1. Cd2ZnTe3 (I-4m2), (100) surface, 6.8 Å film: GGA-PBE specific surface energy 0.23 J m⁻²
2. rock-salt BaO(110) (#225), 11.7 Å thin film: AM05 specific surface energy 0.78 J m⁻²
3. orthorhombic Fe2PtNi(110) (#47), 6.4 Å thin film: GGA-PBEsol specific surface energy 2.22 J m⁻²
4. rhombohedral GeC(11-20) (#166), 16.3 Å thin film: LDA (remark: doubtful: it includes the strain energy of another functional's geometry) specific surface energy 1.88 J m⁻²
5. orthorhombic AlNbO4(100) (#65), 9.5 Å thin film: r²SCAN (remark: doubtful: it includes the strain energy of another functional's geometry) specific surface energy 2.49 J m⁻²
6. baddeleyite-type TiO2 (P21/c), (001) surface, 7.5 Å film: LDA (remark: doubtful: it includes the strain energy of another functional's geometry) specific surface energy 1.19 J m⁻² [experiment: TiO2 (rutile, P42/mnm): mean surface energy 2.2 J/m² (surface enthalpy)]
7. ThCr2Si2-type BaZn2P2(101), 7.6 Å thin film: PET-MAD-S 1.6 (machine-learned potential) specific surface energy 0.72 J m⁻²
8. orthorhombic InCl(100) (#63), 8.6 Å thin film: PET-MAD-S 1.6 (machine-learned potential) specific surface energy 0.17 J m⁻²
9. trigonal AlB2P2As(11-20) (#156), 10.0 Å thin film: GGA-PBEsol specific surface energy 0.72 J m⁻²
10. beta-MnB(001), 6.1 Å thin film: GGA-PBEsol specific surface energy 3.70 J m⁻²
11. α-HAlO2(010), 7.1 Å thin film: r²SCAN (remark: doubtful: it includes the strain energy of another functional's geometry) specific surface energy 1.93 J m⁻² [experiment: HAlO2 (boehmite, Cmcm): mean surface energy 0.5 J/m² (surface enthalpy)]
12. half-Heusler TiPtGe(110), 10.6 Å thin film: PBE+rVV10L (remark: doubtful: it includes the strain energy of another functional's geometry) specific surface energy 2.15 J m⁻²
13. rock-salt HfN(001), 6.8 Å thin film: WC (remark: doubtful: it includes the strain energy of another functional's geometry) specific surface energy 1.70 J m⁻²
14. rutile VO2 (P42/mnm), (100) surface, 11.4 Å film: GGA-PBEsol (remark: doubtful) specific surface energy 0.68 J m⁻²
15. α-SrSi2(001), 9.8 Å thin film: GGA-PBE specific surface energy 0.83 J m⁻²
16. orthorhombic YIn2N3(010) (#71), 7.2 Å thin film: PBE+rVV10L (remark: doubtful: it includes the strain energy of another functional's geometry) specific surface energy 0.99 J m⁻²
17. chalcopyrite CuGaSe2(110) (#122), 8.0 Å thin film: r²SCAN+D3(BJ) (remark: doubtful: it includes the strain energy of another functional's geometry) specific surface energy 0.58 J m⁻²
18. trigonal Si2CGe(11-20) (#156), 3.4 Å thin film: GGA-PBEsol specific surface energy 0.51 J m⁻²
19. Rb2OsBr6 (Fm-3m), (111) surface, 6.0 Å film: r²SCAN (remark: doubtful: it includes the strain energy of another functional's geometry) specific surface energy 0.08 J m⁻²
20. Ga5P2As3 (Imm2), (100) surface, 5.9 Å film: GGA-PBEsol specific surface energy 0.81 J m⁻²
21. hexagonal WSiC2(11-20) (#186), 6.2 Å thin film: GGA-PBE (remark: doubtful: it includes the strain energy of another functional's geometry) specific surface energy 1.99 J m⁻²
22. trigonal ordered HgS0.5Se0.5(11-20) (#156), 8.5 Å thin film: revTPSS (remark: doubtful: it includes the strain energy of another functional's geometry) specific surface energy 0.08 J m⁻²
23. WC-type WN(11-20), 8.5 Å thin film: GGA-PBE (remark: doubtful: it includes the strain energy of another functional's geometry) specific surface energy 1.74 J m⁻²
24. trigonal BaAlSiH(11-20) (#156), 10.8 Å thin film: GGA-PBE (remark: doubtful: it includes the strain energy of another functional's geometry) specific surface energy 0.76 J m⁻²